We ran r2SCAN+U on ZnFe$_{4}$F$_{12}$ [C2/m, No. 12] and found that its avg. Bader vol. (Zn) is 8.7 Å³, its avg. Bader vol. (Fe) is 9.0 Å³ and its avg. Bader vol. (F) is 14.2 Å³.
We ran DFT (r2SCAN) on YMn5Al7 [Cm] and found that its shortest Mn–Mn distance is 2.51 Å, its minimum Mn–Al interatomic distance is 2.54 Å and its minimum Y–Al interatomic distance is 2.98 Å.